[HSE06] Ga2Al4P3As3 (P3m1, trigonal), Si_{Ga} (site 1 of 2), sublattice concentration 1/8: calculated gap between filled and empty levels = 0.000 eV
[HSE06] Ba2N2F(010) surface (C2/c, monoclinic), 8.2-Å-thick slab: calculated smallest direct gap = 0.560 eV
[r²SCAN] Ti5Rh3 (P4/mmm, tetragonal), Ta_{Ti} (site 1 of 3), sublattice concentration 1/20: lattice constant a = 3.078 Å, lattice constant c = 12.85 Å, mean distance from the doped site to its 8 nearest neighbours = 2.674 Å, change in volume per atom = 0.646 %
[LDA] Mo2Co3Pt4 (C2/m, monoclinic): net magnetic moment = 0.3 μB/atom
[HSE06] BeZn4S5 (R3m), (11-20) surface, 7.4 Å film: calculated band gap = 3.9 eV
[HSE06] HgAl2Ga2Sb4Te (Pm, monoclinic): calculated band gap = 1.0 eV
[rMS-RPBEl] PdAuNiSn2 (P3m1), Bi substituting for Sn (next to 3 Ni and 3 Pd), 1 in 12 (remark: doubtful: it includes the strain energy of another functional's geometry): substitution energy = 1.0 eV
[PBEsol] RuNiSi, film, in (001) orientation,, thickness: approx. 10 Å, indexing: ordered cell, substitution: Pd for outermost Ni: mean distance to the nearest neighbour = 2.339 Å, height between the outermost atoms = 9.816 Å, distance from a replaced site to the nearest atom of the rest of the film = 2.373 Å